Calculated properties

Within r2SCAN with HSE06 band edges, antisite N on the C sublattice (NC) in Al6C3N2 (space group #166) (6c position, (x, y, z) = (0, 0, 0.13), growth chemical potentials minimizing the defect's E_form) (remark: further charges may be stable; Its formation energy is below zero at every Fermi level, so either the crystal takes up this defect in bulk, or a competing phase that would limit it isn't listed) is found to have a formation energy with Fermi level in mid gap of -0.88 eV. Within DFT-r2SCAN, GaAgGeS4 (space group #82) is found to have a rms displacement at 298 K (Ag, c) of 0.154 Å, a rms displacement at 298 K (Ag, perpendicular to c) of 0.152 Å, a rms displacement at 298 K (Ga, c) of 0.105 Å, a rms displacement at 298 K (Ga, perpendicular to c) of 0.101 Å, a rms displacement at 298 K (Ge, c) of 0.094 Å and a rms displacement at 298 K (Ge, perpendicular to c) of 0.102 Å. Ti4FeRh5 (space group P4/mmm) was studied in r2SCAN + SOC, where its orbital moments (spins along c, Fe) equals 0.051 μB and its orbital moments (spins along a, Fe) equals 0.055 μB. Within DFT-r2SCAN, IrFe5Si2 (space group #115) is found to have a bulk modulus of 191 GPa. Electron transport in SnSrP (space group #129) was studied in HSE06 + SOC, where its Seebeck coefficient at 300 K (doping 1e+21 per cm³) equals -1 μV/K. Co2MgLa (space group #38) was studied in r2SCAN + SOC, where its magnetic anisotropy constant equals 0.058 MJ/m³ and its magnetic anisotropy energy equals 0.014 meV per magnetic atom. a bilayer with Bi2Te3 on top of PbI2 was studied in r2SCAN+rVV10 with HSE06 band edges, where its electron barrier from the lower sheet into the upper equals -0.786 eV. Ag2SiP2 (space group #122) was studied in HSE06 + SOC, where its undoped Seebeck coefficient with scattering by density of states (300 K) equals -66 μV/K. Within r2SCAN+rVV10, the 189Os Mössbauer parameters of RhOsTh4Te2 (space group #10) is found to have a quadrupole coupling (Os) of -10.60 mm/s, a field gradient Vzz (Os) of -14.9 ×10²¹ V/m² and a field gradient's asymmetry (Os) of 0.10. Within r2SCAN+rVV10 shifted to the HSE06 gap, K2C4O2S2·2H2O (space group #14) is found to have a direct absorption at 589 nm of 9.6 per μm. Within r2SCAN with HSE06 band edges, a N self-interstitial (N_{i}) in rock-salt ScN (at the defect's most favorable μ limit) is found to have a formation energy with Fermi level at valence band top (charge 0) of 5.11 eV and a formation energy with Fermi level at valence band top (charge -1) of 5.64 eV. Within r2SCAN + SOC, P2S7 (space group P-1) is found to have a undoped conductivity over relaxation time (900 K) of 2.4e-05 ×10¹⁸ per Ω m s.